{"compound": "(2×2)-O_fcc/Ir(111) at θ_O = 0.25", "system": "Cl atom (in Cl4Nb; bonded to Nb) of reacted NbCl5 (split into Cl4Nb (on Ir and O) and Cl (on Ir)), coverage 0.98 per nm²", "method": "RPBE ΔSCF on r²SCAN+rVV10 geometries", "remark": "not checked against measurements; other products may be lower", "ΔEB(Cl 2p3/2) + Φ(adsorbate-free surface), relative to the average over 5 Cl bonded to Nb in gaseous NbCl5 [eV]": -2.62}